DFT results

When a free-standing [0001] nanowire (d = 1.5 nm) of Os (P6$_3$/mmc) (54 atoms per period) is calculated with PBEsol on rescaled r2SCAN geometries (remark: not checked against measurements), the E − E$_{bulk}$ per atom at 0 K is 1.003 eV atom⁻¹ and the surface excess energy based on nominal area at 0 K is 4.31 J/m2.

When the product complex for the gas-phase ligand-exchange reaction InCl$_3$ + Al(CH$_3$)$_3$ → In(CH$_3$)Cl$_2$ + Al(CH$_3$)$_2$Cl (singlet spin state) is calculated with ωB97X-D3(BJ), the length of the In–Cl bond that is cleaved in the reaction is 2.51 Å, the In-Cl Mayer bond order (bond broken by the reaction) is 0.48, the length of the Al–C bond that is cleaved in the reaction is 4.38 Å, the Al-C Mayer bond order (bond broken by the reaction) is 0.00, the In–C separation for the bond created by the reaction is 2.11 Å and the MBO of the In–C bond that forms in the reaction is 1.10.

When an O atom (bonded to 2 In and 2 Zn; 2.83 Å from the defect) at an O vacancy holding one H (charge -1; as H on metal; the missing O was bonded to 3 In and 1 Zn; nearest metals Zn at 1.8 Å, In at 1.8 Å, In at 2.2 Å, Zn at 2.9 Å and In at 3.2 Å) in amorphous indium zinc oxide with an atomic In:Zn ratio of 2:1 is calculated with r2SCAN meta-GGA (remark: such values missed their lab check; a learned potential made the glass; it may ionize in a larger cell; metals trap two of the electrons, and in HSE06 such forms are almost never as stable as charge +1), the NQCC C_Q for ¹⁷O is -3.23 MHz and the EFG asymmetry parameter η is 0.13.

We ran r2SCAN meta-GGA on the Σ3 (112)[1-10] symmetric tilt CSL boundary in CsCl-type NiAl with Ni substituted by Ru (solute concentration at the boundary of 1 atom/0.80 nm²) (remark: not checked against measurements) and found that its free-surface minus interface segregation energy per solute atom (Rice-Wang, negative = embrittling), with the most stable site on either fracture surface is 0.00 eV, its change in work of separation per unit area (solute at its most stable site on either fracture surface) is 0.00 J/m2 and its energy to transfer the solute from a substitutional site in bulk NiAl to its most stable site on either fracture surface is -0.11 eV.

We ran rev-vdW-DF2//r2SCAN+rVV10 on the reaction GeCl4(g) → GeCl3* + Cl* (dissociative adsorption) at two top atoms that surface each other across a trough (bare Si and bare Si) on otherwise H-covered Si(110) (1.25 nm² cell) (remark: not checked against measurements) and found that its E$_{ads}$ before reaction (negative = bound) is -0.37 eV and its reaction energy relative to the separated reactants is -2.99 eV.

When O interstitial in amorphous In-Ga-Zn-O (In:Ga:Zn = 2:1:3) (at a site where it rests at charge 0 as a peroxide ion, with O bonded to In at 2.16 Å, In at 2.25 Å, In at 2.29 Å, and O bonded to Zn at 2.07 Å, Zn at 2.10 Å, Fermi level at the conduction band minimum, against ½O2) is calculated with DD-PBE0 (remark: a learned potential made the glass; not checked against measurements, and a related check on crystals missed; one site in one model), the E^f (q = 0) is 0.99 eV.

We ran ωB97M-V//ωB97X-D3(BJ) on the unimolecular decomposition of BCl$_2$(PH$_3$)(g) to BCl(PH$_3$)(g) and Cl(g) (remark: not checked against measurements; a ground state's spin is unsure; a ligand is only loosely held, with no true bond) and found that its bond dissociation energy at 0 K is 4.20 eV.

We ran r2SCAN+rVV10//rev-vdW-DF2 on the reaction Ni(CH2CHCH2)(Cp)* → Ni(Cp)* + CH2CHCH2* on Si-terminated NiSi2(111) (remark: the same calculation in rev-vdW-DF2 missed its lab check; DFT didn't follow the whole path) and found that its energy barrier for the surface reaction from the adsorbed initial state is 0.43 eV and its TS energy vs. gas-phase reactant is -1.51 eV.

When the reaction NH3* → NH2* + H* on Mo(110) precovered with 1.1 PhEt per nm² (1.75 nm² cell, PhEt: ethylbenzene) is calculated with RPBE//rev-vdW-DF2, the energy barrier for the surface reaction from the adsorbed initial state is 0.92 eV and the reverse E$_a$ relative to isolated adsorbed products is 1.60 eV.

We ran rev-vdW-DF2 on the reaction CH3NH* → CH2NH* + H* on Si-terminated tetragonal MoSi2(112) (remark: not checked against measurements) and found that its ΔE$_{rxn}$ (species adsorbed separately) is 0.27 eV.

When bis(ethylcyclopentadienyl)ruthenium adsorbed on a full inhibitor layer of hexamethyldisilazane (bound by SiMe3(NHSiMe3) + H* → SiC3H9* + SiC3H11N; 2.8 per nm²) on a-SiO$_2$ slab with 4.1 surface OH per nm² (A = 1.45 nm² per cell) is calculated with transition-state theory on r2SCAN+rVV10 (remark: not checked against measurements; one patch of a glass that a learned potential made; the slab has a lower form; with estimated vibrations), the log10 of the first-order rate constant for molecular desorption in s⁻¹ at 150 °C is 12.3.

When a free-standing α-PbO$_2$-type (Pbcn) TiO$_2$(001) slab with 10 cation layers (pristine surface, indexed using lattice parameters 4.5, 5.5 and 4.9 Å) is calculated with LDA on r2SCAN+rVV10 geometries (remark: not checked against measurements), the E$_{surf}$ (mean of both faces) is 1.4 J/m2 and the absolute difference in E$_{vac}$ between the top and bottom surfaces is 0.00 eV.